{"formula": "Cu5Au6", "sg": "I4/mmm", "case": "(001) surface", "xc": "r2SCAN", "work function φ [eV]": 4.94}
{"formula": "Zr5TaSi4", "sg": "P4/m", "case": "(210) face", "xc": "r2SCAN+rVV10", "work function φ [eV]": 3.86}
{"formula": "Sc4AgZn3", "sg": "R-3m", "case": "(11-23) face", "xc": "r2SCAN", "work function φ [eV]": 3.61}
{"formula": "Ba2ZnGa", "sg": "P21/m", "case": "(100) face", "xc": "r2SCAN", "work function φ [eV]": 2.78}
{"formula": "Ti9O2N4", "sg": "P-3c1", "case": "(01-14) surface", "xc": "r2SCAN", "work function φ [eV]": 3.04}
{"formula": "Sr2Ni9Zn", "sg": "Cmmm", "case": "(010) surface", "xc": "r2SCAN", "work function φ [eV]": 2.84}
{"formula": "Sr5Tl3", "sg": "I4/mcm", "case": "(112) face", "xc": "PBEsol", "work function φ [eV]": 2.61}
{"formula": "Cu3Au4", "sg": "I4/mmm", "case": "(107) face", "xc": "RPBE", "work function φ [eV]": 4.79}
{"formula": "L21 Ir2MnGa", "case": "(331) face", "xc": "r2SCAN", "work function φ [eV]": 4.89}
{"formula": "Li8Hg", "sg": "I4/mmm", "case": "(101) surface", "xc": "r2SCAN", "work function φ [eV]": 2.93}
{"formula": "Nb3B4", "sg": "Immm", "case": "(112) surface", "xc": "r2SCAN", "work function φ [eV]": 4.30, "expt.": "Nb3B4 (Immm): work function = 3.88 eV (extrapolated to 0 K from linear high-temperature dependence)"}
{"formula": "SrRh", "sg": "R-3m", "case": "(0001) face", "xc": "r2SCAN", "work function φ [eV]": 2.62}
{"formula": "V4Ru5Zn", "sg": "R-3m", "case": "(0001) face", "xc": "r2SCAN", "work function φ [eV]": 4.63}
{"formula": "Nd2CdSb4", "sg": "P-4m2", "case": "(112) face", "xc": "r2SCAN+rVV10", "work function φ [eV]": 4.48}
{"formula": "MoCoP2", "sg": "P63/mmc", "case": "(10-14) face, spin-unpolarized", "xc": "PBEsol", "work function φ [eV]": 5.02}
{"formula": "NdFeRu", "sg": "Imma", "case": "(013) face", "xc": "r2SCAN+rVV10", "work function φ [eV]": 3.35}
{"formula": "vanadium hemicarbide", "sg": "P-3m1", "case": "(01-13) face", "xc": "r2SCAN", "work function φ [eV]": 4.05}
{"formula": "Zr6Pb2O", "sg": "P4/mnc", "case": "(100) face", "xc": "r2SCAN", "work function φ [eV]": 3.35}
{"formula": "NaLiW4O12", "sg": "Amm2", "case": "(100) face", "xc": "r2SCAN", "work function φ [eV]": 3.56}
{"formula": "Y5Ge3", "sg": "P63/mcm", "case": "(10-12) face", "xc": "r2SCAN+rVV10", "work function φ [eV]": 3.48}
{"formula": "Ir3Al4", "sg": "R-3m", "case": "(01-15) face", "xc": "r2SCAN", "work function φ [eV]": 4.76}
{"formula": "CaY5In3", "sg": "P63/mcm", "case": "(10-10) face", "xc": "r2SCAN", "work function φ [eV]": 3.61}
{"formula": "CeFe2Al10", "sg": "Cmcm", "case": "(010) surface", "xc": "r2SCAN", "work function φ [eV]": 4.45}
{"formula": "YAlC", "sg": "Cmcm", "case": "(101) surface", "xc": "r2SCAN", "work function φ [eV]": 3.57}
{"formula": "B2 RhGa", "sg": "Pm-3m", "case": "(110) face", "xc": "r2SCAN", "work function φ [eV]": 4.93}
{"formula": "ScNiCu", "sg": "Imma", "case": "(121) face, spin-unpolarized", "xc": "r2SCAN", "work function φ [eV]": 3.87}
{"formula": "Zr3Ru4In", "sg": "R-3m", "case": "(12-38) face", "xc": "r2SCAN", "work function φ [eV]": 3.70}
{"formula": "Ta3Al2N", "sg": "P4132", "case": "(310) face", "xc": "r2SCAN+rVV10", "work function φ [eV]": 4.21}
{"formula": "Ba3Al2Ge3", "sg": "Cmcm", "case": "(010) face", "xc": "PBEsol", "work function φ [eV]": 2.16}
{"formula": "La3Ni4Al7", "sg": "C2/m", "case": "(10-1) face, alternate slab termination, spin-restricted", "xc": "r2SCAN+rVV10", "work function φ [eV]": 4.10}
{"formula": "Th5C4", "sg": "R-3m", "case": "(0001) face", "xc": "r2SCAN", "work function φ [eV]": 3.60}
{"formula": "Cu9Al27SbAs17Se18", "sg": "Pmm2", "case": "(100) face", "xc": "r2SCAN", "work function φ [eV]": 4.96}